{"compound": "neutral Be atom interacting with a neutral Ne atom in vacuum", "system": "ΔE = E_pair − ΣE_atom, lowest electronic state identified", "method": "scalar-relativistic LDA", "remark": "not checked against measurements", "interaction energy (0.25 Å apart) [eV]": 636.6, "interaction energy (0.3 Å apart) [eV]": 437.8, "interaction energy (0.35 Å apart) [eV]": 320.2, "interaction energy (0.4 Å apart) [eV]": 244.9, "interaction energy (0.45 Å apart) [eV]": 188.1, "interaction energy (0.5 Å apart) [eV]": 142.3}
{"compound": "neutral Fe atom interacting with a neutral Sb atom in vacuum", "system": "ΔE = E_pair − ΣE_atom, lowest electronic state identified", "method": "scalar-relativistic r2SCAN", "remark": "not checked against measurements", "interaction energy (1.3 Å apart) [eV]": 42.71, "interaction energy (1.4 Å apart) [eV]": 27.30, "interaction energy (1.5 Å apart) [eV]": 17.19, "interaction energy (1.6 Å apart) [eV]": 10.29, "interaction energy (1.8 Å apart) [eV]": 2.863, "interaction energy (2 Å apart) [eV]": -0.448}
{"compound": "an isolated pair of neutral Ru and Pt atoms", "system": "lowest electronic state found, relative to the separate atoms", "method": "scalar-relativistic CCSD(T)", "remark": "not checked against measurements; lacks spin-orbit coupling, which matters here", "interaction energy (1.1 Å apart) [eV]": 152.1, "interaction energy (1.2 Å apart) [eV]": 92.83, "interaction energy (1.3 Å apart) [eV]": 56.63, "interaction energy (1.4 Å apart) [eV]": 34.03, "interaction energy (1.5 Å apart) [eV]": 20.04, "interaction energy (1.6 Å apart) [eV]": 11.14}
{"compound": "an isolated pair of neutral Ar and Re atoms", "system": "lowest electronic state found, relative to the separate atoms", "method": "scalar-relativistic PBE0", "remark": "not checked against measurements; lacks spin-orbit coupling, which matters here", "interaction energy (2.8 Å apart) [eV]": 0.392, "interaction energy (3 Å apart) [eV]": 0.234, "interaction energy (3.25 Å apart) [eV]": 0.116, "interaction energy (3.5 Å apart) [eV]": 0.052}
{"compound": "an isolated pair of neutral Mg and As atoms", "system": "lowest electronic state found, relative to the separate atoms", "method": "scalar-relativistic MP2", "remark": "not checked against measurements", "interaction energy (0.6 Å apart) [eV]": 470.7, "interaction energy (0.7 Å apart) [eV]": 276.5, "interaction energy (0.8 Å apart) [eV]": 164.2, "interaction energy (0.9 Å apart) [eV]": 101.4, "interaction energy (1 Å apart) [eV]": 65.53, "interaction energy (1.1 Å apart) [eV]": 44.10}
{"compound": "neutral Cu atom interacting with a neutral Sn atom in vacuum", "system": "ΔE = E_pair − ΣE_atom, lowest electronic state identified", "method": "scalar-relativistic PBE0", "remark": "not checked against measurements", "interaction energy (0.3 Å apart) [eV]": 8983.3, "interaction energy (0.35 Å apart) [eV]": 6028.8, "interaction energy (0.4 Å apart) [eV]": 4214.7, "interaction energy (0.45 Å apart) [eV]": 3029.6, "interaction energy (0.5 Å apart) [eV]": 2159.8, "interaction energy (0.6 Å apart) [eV]": 1150.5}
{"compound": "neutral V atom interacting with a neutral Nb atom in vacuum", "system": "ΔE = E_pair − ΣE_atom, lowest electronic state identified", "method": "scalar-relativistic ωB97M-V", "remark": "not checked against measurements", "interaction energy (1.2 Å apart) [eV]": 32.82, "interaction energy (1.3 Å apart) [eV]": 17.55, "interaction energy (1.4 Å apart) [eV]": 8.442, "interaction energy (1.5 Å apart) [eV]": 3.360, "interaction energy (1.6 Å apart) [eV]": 0.544, "interaction energy (1.8 Å apart) [eV]": -1.316}
{"compound": "neutral Pd atom interacting with a neutral Au atom in vacuum", "system": "ΔE = E_pair − ΣE_atom, lowest electronic state identified", "method": "scalar-relativistic CCSD(T)", "remark": "not checked against measurements", "interaction energy (1.6 Å apart) [eV]": 19.30, "interaction energy (1.8 Å apart) [eV]": 6.539, "interaction energy (2 Å apart) [eV]": 1.182, "interaction energy (2.2 Å apart) [eV]": -0.873, "interaction energy (2.4 Å apart) [eV]": -1.474}
{"compound": "an isolated pair of neutral Kr and Os atoms", "system": "lowest electronic state found, relative to the separate atoms", "method": "scalar-relativistic Hartree-Fock", "remark": "not checked against measurements", "interaction energy (0.8 Å apart) [eV]": 581.3, "interaction energy (0.9 Å apart) [eV]": 363.1, "interaction energy (1 Å apart) [eV]": 231.3}
{"compound": "neutral Cl atom interacting with a neutral Ag atom in vacuum", "system": "ΔE = E_pair − ΣE_atom, lowest electronic state identified", "method": "scalar-relativistic ωB97M-V", "remark": "not checked against measurements", "interaction energy (1.2 Å apart) [eV]": 44.71, "interaction energy (1.3 Å apart) [eV]": 28.35, "interaction energy (1.4 Å apart) [eV]": 17.45, "interaction energy (1.5 Å apart) [eV]": 10.09, "interaction energy (1.6 Å apart) [eV]": 5.136, "interaction energy (1.8 Å apart) [eV]": -0.356}
{"compound": "neutral Mg atom interacting with a neutral Bi atom in vacuum", "system": "ΔE = E_pair − ΣE_atom, lowest electronic state identified", "method": "scalar-relativistic MP2", "remark": "not checked against measurements; lacks spin-orbit coupling, which matters here", "interaction energy (1 Å apart) [eV]": 132.0, "interaction energy (1.1 Å apart) [eV]": 85.93, "interaction energy (1.2 Å apart) [eV]": 57.31, "interaction energy (1.3 Å apart) [eV]": 39.11, "interaction energy (1.4 Å apart) [eV]": 27.20, "interaction energy (1.5 Å apart) [eV]": 19.06}
{"compound": "neutral N atom interacting with a neutral Pb atom in vacuum", "system": "ΔE = E_pair − ΣE_atom, lowest electronic state identified", "method": "scalar-relativistic MP2", "remark": "not checked against measurements; lacks spin-orbit coupling, which matters here; less sure, as one determinant describes the pair poorly", "interaction energy (2 Å apart) [eV]": -1.404}
{"compound": "neutral As atom interacting with a neutral Hf atom in vacuum", "system": "ΔE = E_pair − ΣE_atom, lowest electronic state identified", "method": "scalar-relativistic ωB97M-V", "remark": "not checked against measurements", "interaction energy (0.8 Å apart) [eV]": 478.8, "interaction energy (0.9 Å apart) [eV]": 293.5}
{"compound": "neutral S atom interacting with a neutral Re atom in vacuum", "system": "ΔE = E_pair − ΣE_atom, lowest electronic state identified", "method": "scalar-relativistic Hartree-Fock", "remark": "not checked against measurements", "interaction energy (0.25 Å apart) [eV]": 11052.2, "interaction energy (0.3 Å apart) [eV]": 7047.1, "interaction energy (0.35 Å apart) [eV]": 4717.9, "interaction energy (0.4 Å apart) [eV]": 3272.0, "interaction energy (0.45 Å apart) [eV]": 2310.8, "interaction energy (0.5 Å apart) [eV]": 1659.7}
{"compound": "neutral K atom interacting with a neutral Ag atom in vacuum", "system": "ΔE = E_pair − ΣE_atom, lowest electronic state identified", "method": "scalar-relativistic r2SCAN", "remark": "not checked against measurements", "interaction energy (1.2 Å apart) [eV]": 53.95, "interaction energy (1.3 Å apart) [eV]": 35.80, "interaction energy (1.4 Å apart) [eV]": 23.68, "interaction energy (1.5 Å apart) [eV]": 15.57, "interaction energy (1.6 Å apart) [eV]": 10.16, "interaction energy (1.8 Å apart) [eV]": 4.084}
{"compound": "an isolated pair of neutral Au atoms", "system": "lowest electronic state found, relative to the separate atoms", "method": "scalar-relativistic CCSD(T)", "remark": "not checked against measurements", "interaction energy (2.4 Å apart) [eV]": -2.138}